diamond-cubic Ge (Fd-3m) | GFN1-xTB (tight binding) | Vickers hardness (empirical estimate) 4.922 GPa | longitudinal speed of sound in a polycrystal 4.776 km/s | transverse speed of sound in a polycrystal 2.567 km/s | elastic Debye temperature 294.3 K [measured: Knoop hardness 800 kgf/mm² (diamond, 298 K), longitudinal speed of sound 5400 m/s, transverse speed of sound 3.2 km/s (cubic), Debye temperature 360 K (diamond type)]